{"compound": "adsorbed Pt monomer on Ru(0001) stretched biaxially by 3%", "method": "GGA-PBEsol", "remark": "not checked against measurements", "hopping diffusion barrier in the easiest direction [eV]": 0.459}
{"compound": "a single Au adatom on Pt(100)", "method": "r²SCAN+rVV10", "remark": "this method missed its lab check on barriers", "hopping diffusion barrier in the easiest direction [eV]": 0.666, "barrier for exchange with a surface atom [eV]": 0.603}
{"compound": "single Zr atom adsorbed on Ir(100)", "method": "RPBE", "remark": "the same calculation in r2SCAN+rVV10 missed its lab check on barriers", "hopping diffusion barrier in the easiest direction [eV]": 1.000, "barrier for exchange with a surface atom [eV]": 1.474}
{"compound": "adsorbed Mg monomer on fully Cl-capped Si(111) (one Cl per topmost Si)", "method": "GGA-PBEsol", "remark": "the same calculation in r2SCAN+rVV10 missed its lab check on barriers; the adatom is metastable, as it's lower once it enters or rearranges the surface", "hopping diffusion barrier in the easiest direction [eV]": 0.283}
{"compound": "a single Mn adatom on Al(111) under 3% of biaxial compression", "method": "RPBE", "remark": "not checked against measurements", "hopping diffusion barrier in the easiest direction [eV]": 0.023}
{"compound": "adsorbed Ag monomer on Cu(110) stretched biaxially by 1.5%", "method": "RPBE", "remark": "not checked against measurements", "hopping diffusion barrier in the easiest direction [eV]": 0.226, "hopping diffusion barrier in the second easiest direction [eV]": 0.762, "barrier for exchange with a surface atom [eV]": 0.428}
{"compound": "adsorbed Al monomer on Ag(111) stretched biaxially by 1.5%", "method": "GGA-PBEsol", "remark": "not checked against measurements", "hopping diffusion barrier in the easiest direction [eV]": 0.064, "barrier for exchange with a surface atom [eV]": 0.678}
{"compound": "single Ir atom adsorbed on Zr(0001)", "method": "GGA-PBEsol", "remark": "the same calculation in r2SCAN+rVV10 missed its lab check on barriers; the adatom is metastable, as it's lower once it enters or rearranges the surface", "hopping diffusion barrier in the easiest direction [eV]": 0.457}